{"compound": "ferroelectric Pca2_1 Hf0.5Zr0.5O2(001) film sandwiched between N-terminated TiN(111) electrodes under short-circuit conditions", "system": "8 cation planes thick, ordered alloy, rock-salt TiN strained to fit the film, abrupt single-domain model, polarization counted from cubic fluorite, with 1 O added for each outermost cation at its top interface, polarized away from the top interface", "method": "LDA on r²SCAN+rVV10 geometries", "remark": "not checked against measurements; an electrode reconstructed; sensitive to spin", "Ez in the film (+z along the out-of-plane polarization) [MV/cm]": 3.2}
{"compound": "a shorted capacitor of polar (Pca21) Hf0.5Zr0.5O2 (001) between W(110) electrodes", "system": "8 cation planes thick, ordered alloy, bcc W strained to fit the film, abrupt single-domain model, polarization counted from cubic fluorite, with 1/2 O added and 1/2 H added for each outermost cation at its top interface, polarized toward the top interface", "method": "PBEsol on r²SCAN+rVV10 geometries", "remark": "not checked against measurements", "Ez in the film (+z along the out-of-plane polarization) [MV/cm]": 1.0}
{"compound": "(001)-oriented polar orthorhombic Hf0.5Zr0.5O2 (space group Pca2_1) between short-circuited (110)-oriented molybdenum electrodes", "system": "8-cation-plane ordered-alloy film, bcc Mo electrodes strained to the film's in-plane lattice, abrupt monodomain model, P referenced to cubic fluorite, top electrode's interfacial plane replaced by Ti, polarization directed away from the top interface", "method": "PBEsol on r²SCAN+rVV10 geometries", "remark": "not checked against measurements", "Ez in the film (+z along the out-of-plane polarization) [MV/cm]": 2.9}
{"compound": "wurtzite Al0.67Sc0.33N(0001) capacitor with short-circuited Mo(110) electrodes", "system": "8 cation planes thick, ordered alloy with zigzag chains of the rarer cation, bcc Mo strained to fit the film, single domain, with Y in place of all the outermost cations at its top interface, polarized toward the top interface", "method": "TASK on r²SCAN+rVV10 geometries", "remark": "not checked against measurements; an interface reacted", "Ez in the film (+z along the out-of-plane polarization) [MV/cm]": 4.7}
{"compound": "short-circuited Ir(111)/Hf0.5Zr0.5O2(111)/Ir(111) capacitor with the film in the ferroelectric Pca2_1 phase", "system": "6 cation planes thick, ordered alloy, fcc Ir strained to fit the film, abrupt single-domain model, polarization counted from cubic fluorite, with 1/2 O removed and 1/2 F added for each outermost cation at its top interface, polarized away from the top interface", "method": "TASK on r²SCAN+rVV10 geometries", "remark": "not checked against measurements", "Ez in the film (+z along the out-of-plane polarization) [MV/cm]": 3.2}